First-principles data

r2SCAN predicts that tetragonal BaYMg2 (space group P4/mmm) has an absorption of a small sphere in water (400 to 700 nm) of 25 μm²/μm³ and an absorption of a small sphere in water (700 to 1350 nm) of 8.3 μm²/μm³.